DFT results

- orthorhombic IrY2Si (Amm2, #38), -1% strain applied along the [001] axis: DFT-HSE06 D(E) averaged from about 0.2 eV below to about 0.2 eV above E_F 0.494 states/eV per atom, Fermi velocity averaged over the Fermi surface 3.862 10⁵ m/s, E(ε) − E(0) 0.577 meV/atom, σ_uniaxial (tensile > 0) -0.827 GPa
- tetragonal Bi3GaHf2 (P-4m2, #115): DFT-r2SCAN D(E) averaged from about 0.2 eV below to about 0.2 eV above E_F 0.425 states/eV per atom
- rhombohedral AlGeSi6 (R3, #146): optB88-vdW D(E) averaged from about 0.2 eV below to about 0.2 eV above E_F 0.225 states/eV per atom
- Mo5W3 (Cmmm): DFT-HSE06 D(E) averaged from about 0.2 eV below to about 0.2 eV above E_F 0.410 states/eV per atom
- tetragonal Cu2Ni (I4/mmm, #139): vdW-DF-C09 D(E) averaged from about 0.2 eV below to about 0.2 eV above E_F 0.659 states/eV per atom, Fermi velocity averaged over the Fermi surface 4.514 10⁵ m/s
- HfSnS4 (Cmmm): TM D(E) averaged from about 0.2 eV below to about 0.2 eV above E_F 0.049 states/eV per atom
- rhombohedral Al2BaAs2 (R-3m, #166): DFT-PBEsol D(E) averaged from about 0.2 eV below to about 0.2 eV above E_F 0.100 states/eV per atom
- Sr2Fe2OS2Cl2 (I4/mmm), +1% uniaxial strain along [001]: r2SCAN+rVV10 D(E) averaged from about 0.2 eV below to about 0.2 eV above E_F 0.319 states/eV per atom, spin polarization near the Fermi level -99.88 %, largest local magnetic moment (spin contribution) 3.575 μ_B
- orthorhombic InAgAuPd (Pmmm, #47): DFT-r2SCAN D(E) averaged from about 0.2 eV below to about 0.2 eV above E_F 0.374 states/eV per atom, Fermi velocity averaged over the Fermi surface 8.373 10⁵ m/s, Drude plasma energy ħω_p averaged over directions 7.048 eV, (ρλ)_avg over directions 9.744 10⁻¹⁶ Ω m²
- CaCu2GaAl (I-4m2): DFT-HSE06 D(E) averaged from about 0.2 eV below to about 0.2 eV above E_F 0.389 states/eV per atom
- hexagonal PdNbGe (P-6m2, #187), same cell size and shape as HfPdGe: SCAN D(E) averaged from about 0.2 eV below to about 0.2 eV above E_F 0.687 states/eV per atom, Fermi velocity averaged over the Fermi surface 2.997 10⁵ m/s
- cubic InCuZr6 (Pm-3, #200): DFT-PBEsol D(E) averaged from about 0.2 eV below to about 0.2 eV above E_F 0.879 states/eV per atom, Voigt–Reuss–Hill shear modulus 54.23 GPa, E_VRH 139.5 GPa, C11 209.9 GPa, C12 58.16 GPa, C44 43.21 GPa